Calculated properties

When Ni2Co (Cmcm) is calculated with r2SCAN+SOC, the magnetic anisotropy constant K is 0.51 MJ/m³, the magnetic anisotropy energy (MAE) is 0.034 meV per magnetic atom, the anisotropy field is 1.0 T, the magnetic hardness parameter √(K/(μ₀M_s²)) is 0.64 and the upper limit of the energy product is 309 kJ/m³.
We ran r2SCAN+rVV10 on PaNa2GeSe4 (P2/m) and found that its average volume per atom is 25.3 Å³/atom.
We ran r²SCAN on the 197Au Mössbauer resonance in In2Au2SrBa (P-3m1) and found that its quadrupole splitting ΔEQ of Au is 3.10 mm/s, its electric field gradient Vzz at Au is 29.2 ×10²¹ V/m² and its gold electric field gradient (EFG) asymmetry parameter is 0.00.
When the 197Au Mössbauer resonance in Zn5AuAg2 (I4/mmm) is calculated with r²SCAN, the quadrupole splitting ΔEQ of Au is 0.19 mm/s.
We ran HSE06+SOC on AuK5As2 (P63/mmc) and found that its undoped a-axis Seebeck coefficient at 600 K is -676 uV/K, its undoped a-axis Seebeck coefficient at 900 K is -458 uV/K, its Seebeck coefficient Sc of the undoped material at 600 K is -818 uV/K and its Seebeck coefficient Sc of the undoped material at 900 K is -564 uV/K.
We ran HSE06+SOC on Cr2ThB6 (Immm) and found that its undoped electrical conductivity over relaxation time at 300 K is 300 ×10¹⁸ per Ω m s, its undoped electrical conductivity over relaxation time at 600 K is 300 ×10¹⁸ per Ω m s and its undoped electrical conductivity over relaxation time at 900 K is 300 ×10¹⁸ per Ω m s.
When GaCaBa (I4mm) is calculated with r²SCAN, the electric field gradient Vzz at Ga is -4.46 ×10²¹ V/m², the gallium electric field gradient (EFG) asymmetry parameter is 0.01, the Ga quadrupolar coupling magnitude is 18.4 MHz and the highest Ga NQR frequency is 9.22 MHz.
We ran r2SCAN+rVV10 with HSE06 band edges on a Co atom occupying a Mo lattice site in 3R-MoS2 (in the growth that favours it most) and found that its ΔEf(q = -1) with the Fermi energy at the VBM is 3.41 eV, its ΔEf(q = -2) with the Fermi energy at the VBM is 4.37 eV and its ΔEf(q = -3) with the Fermi energy at the VBM is 6.33 eV.
When Bi3Ca8Sb3 (C2) is calculated with r2SCAN+rVV10, the r.m.s. amplitude of vibration of antimony parallel to the a axis at 298 K is 0.107 Å, the RMS atomic displacement (Sb, b axis, 298 K) is 0.108 Å and the rms displacement of Sb along c at 298 K is 0.105 Å.
We ran r²SCAN on the vacancy–N complex (V(Al)–N(O)) in rhombohedral perovskite AlLaO3 and found that its double donor level (+2/+1) above Ev is 0.97 eV, its transition level (+1/−3) above Ev is 1.74 eV and its transition level (−3/−4) above Ev is 2.12 eV.
We ran r²SCAN on the Zr5Pb3/AlGaN2(000-1) interface and found that its areal energy density of the interface is 0.39 J m-2.
We ran r²SCAN on the 193Ir Mössbauer resonance in IrTl2Na2O6 (C2/m) and found that its quadrupole splitting ΔEQ of Ir is 2.19 mm/s, its electric field gradient Vzz at Ir is 13.9 ×10²¹ V/m² and its iridium electric field gradient (EFG) asymmetry parameter is 0.37.